formula; symmetry; case; method; result
BeAl2SnAs4; I-4; temperature: 300; PET-MAD, anharmonic (SCPH), on a structure that the potential relaxed and DFT didn't; "lowest static mode wavenumber in the superlattice at 300 K from SCPH using a machine-learned force field 47 cm-1; static ω of the softest cell-doubling phonon (T = 300 K, SCPH, ML potential) 63 cm-1; static frequency of the lowest Γ-point optical phonon, if polar, at 300 K from SCPH with a machine-learned potential 97 cm-1; degree of anharmonicity σ at 300 K from SCPH with a machine-learning potential 0.18; vibrational free energy at 300 K from SCPH with a machine-learned potential 2.0 meV/atom; lowest temperature of dynamical stability from SCPH with an MLIP 0.0 K"
Sn3CuSbTe5; R3m, #160; temperature: 300; PET-OMAD, anharmonic (SCPH) (on a structure that the potential relaxed and DFT didn't); "lowest static mode wavenumber in the superlattice at 300 K from SCPH using a machine-learned force field -23 cm-1; static ω of the softest cell-doubling phonon (T = 300 K, SCPH, ML potential) -23 cm-1; static frequency of the lowest Γ-point optical phonon, if polar, at 300 K from SCPH with a machine-learned potential 28 cm-1; degree of anharmonicity σ at 300 K from SCPH with a machine-learning potential 0.48"
K2SnSeO6; Fm-3m; temperature: 300; PET-OMat, anharmonic (SCPH), on a structure that the potential relaxed and DFT didn't; "lowest static mode wavenumber in the superlattice at 300 K from SCPH using a machine-learned force field 74 cm-1; static ω of the softest cell-doubling phonon (T = 300 K, SCPH, ML potential) 87 cm-1; degree of anharmonicity σ at 300 K from SCPH with a machine-learning potential 0.37; vibrational free energy at 300 K from SCPH with a machine-learned potential 11.6 meV/atom; lowest temperature of dynamical stability from SCPH with an MLIP 0.0 K"
PbAgI3; R3c, #161; temperature: 300; PET-OMAD, anharmonic (SCPH) (on a structure that the potential relaxed and DFT didn't); "lowest static mode wavenumber in the superlattice at 300 K from SCPH using a machine-learned force field 11 cm-1; static ω of the softest cell-doubling phonon (T = 300 K, SCPH, ML potential) 16 cm-1; static frequency of the lowest Γ-point optical phonon, if polar, at 300 K from SCPH with a machine-learned potential 20 cm-1; degree of anharmonicity σ at 300 K from SCPH with a machine-learning potential 0.51; vibrational free energy at 300 K from SCPH with a machine-learned potential -105.2 meV/atom; lowest temperature of dynamical stability from SCPH with an MLIP 0.0 K"
Sn4BaTe5; I4/m, #87; temperature: 300; PET-OMAD, anharmonic (SCPH) (on a structure that the potential relaxed and DFT didn't); "lowest static mode wavenumber in the superlattice at 300 K from SCPH using a machine-learned force field 16 cm-1; static ω of the softest cell-doubling phonon (T = 300 K, SCPH, ML potential) 20 cm-1; static frequency of the lowest Γ-point optical phonon, if polar, at 300 K from SCPH with a machine-learned potential 20 cm-1; degree of anharmonicity σ at 300 K from SCPH with a machine-learning potential 0.37; vibrational free energy at 300 K from SCPH with a machine-learned potential -84.6 meV/atom; lowest temperature of dynamical stability from SCPH with an MLIP 100 K"
Cs2Na3C2N7; Fmmm, #69; temperature: 300; PET-MAD, anharmonic (SCPH), on a structure that the potential relaxed and DFT didn't; "lowest static mode wavenumber in the superlattice at 300 K from SCPH using a machine-learned force field -55 cm-1; static ω of the softest cell-doubling phonon (T = 300 K, SCPH, ML potential) -55 cm-1; static frequency of the lowest Γ-point optical phonon, if polar, at 300 K from SCPH with a machine-learned potential -52 cm-1; degree of anharmonicity σ at 300 K from SCPH with a machine-learning potential 0.26"
ordered AgSr0.5Ca0.5Cl3; R-3, #148; temperature: 300; PET-OMAD, anharmonic (SCPH) (on a structure that the potential relaxed and DFT didn't); "lowest static mode wavenumber in the superlattice at 300 K from SCPH using a machine-learned force field 18 cm-1; static ω of the softest cell-doubling phonon (T = 300 K, SCPH, ML potential) 21 cm-1; degree of anharmonicity σ at 300 K from SCPH with a machine-learning potential 0.45; vibrational free energy at 300 K from SCPH with a machine-learned potential -53.0 meV/atom; lowest temperature of dynamical stability from SCPH with an MLIP 0.0 K"
BaAg2SiTe4; I222, #23; temperature: 300; PET-OMAD, anharmonic (SCPH) (on a structure that the potential relaxed and DFT didn't); "lowest static mode wavenumber in the superlattice at 300 K from SCPH using a machine-learned force field 14 cm-1; static ω of the softest cell-doubling phonon (T = 300 K, SCPH, ML potential) 16 cm-1; static frequency of the lowest Γ-point optical phonon, if polar, at 300 K from SCPH with a machine-learned potential 18 cm-1; degree of anharmonicity σ at 300 K from SCPH with a machine-learning potential 0.38; vibrational free energy at 300 K from SCPH with a machine-learned potential -69.0 meV/atom; lowest temperature of dynamical stability from SCPH with an MLIP 0.0 K"
RbSbTe2; R-3m, #166; temperature: 300; PET-OMAD, anharmonic (SCPH) (on a structure that the potential relaxed and DFT didn't); "lowest static mode wavenumber in the superlattice at 300 K from SCPH using a machine-learned force field 24 cm-1; static ω of the softest cell-doubling phonon (T = 300 K, SCPH, ML potential) 24 cm-1; static frequency of the lowest Γ-point optical phonon, if polar, at 300 K from SCPH with a machine-learned potential 53 cm-1; degree of anharmonicity σ at 300 K from SCPH with a machine-learning potential 0.35; vibrational free energy at 300 K from SCPH with a machine-learned potential -81.8 meV/atom; lowest temperature of dynamical stability from SCPH with an MLIP 0.0 K"
K3CoF6; Fm-3m; temperature: 300; PET-OMat, anharmonic (SCPH), on a structure that the potential relaxed and DFT didn't; "lowest static mode wavenumber in the superlattice at 300 K from SCPH using a machine-learned force field -45 cm-1; static ω of the softest cell-doubling phonon (T = 300 K, SCPH, ML potential) -45 cm-1; degree of anharmonicity σ at 300 K from SCPH with a machine-learning potential 0.42"
AlB2-type Al2Th; -; temperature: 300; PET-MAD, anharmonic (SCPH), on a structure that the potential relaxed and DFT didn't; "lowest static mode wavenumber in the superlattice at 300 K from SCPH using a machine-learned force field 9 cm-1; static ω of the softest cell-doubling phonon (T = 300 K, SCPH, ML potential) 9 cm-1; σ^A (300 K, SCPH, MLIP, incl. zero-point motion) 0.19; vibrational free energy at 300 K from SCPH with a machine-learned potential -15.2 meV/atom"
CuAgI2; P-4m2, #115; temperature: 300; PET-OMAD, anharmonic (SCPH) (on a structure that the potential relaxed and DFT didn't); "lowest static mode wavenumber in the superlattice at 300 K from SCPH using a machine-learned force field 16 cm-1; static ω of the softest cell-doubling phonon (T = 300 K, SCPH, ML potential) 23 cm-1; static frequency of the lowest Γ-point optical phonon, if polar, at 300 K from SCPH with a machine-learned potential 34 cm-1; degree of anharmonicity σ at 300 K from SCPH with a machine-learning potential 0.42; vibrational free energy at 300 K from SCPH with a machine-learned potential -75.2 meV/atom; lowest temperature of dynamical stability from SCPH with an MLIP 0.0 K"